Calculations on Ni(tmeda)Cl2 adsorbed on Ni/Si-terminated NiSi(111) precovered with 5.2 CH3 per nm² (1.54 nm² cell, tmeda: tetramethylethylenediamine) with rev-vdW-DF2 yield a maximum Ni-N bond length within the adsorbate of 2.02 Å, a maximum C-N bond length within the adsorbate of 1.49 Å, an intra-adsorbate C–C bond length of 1.51 Å and a maximum Ni-Cl bond length within the adsorbate of 2.18 Å.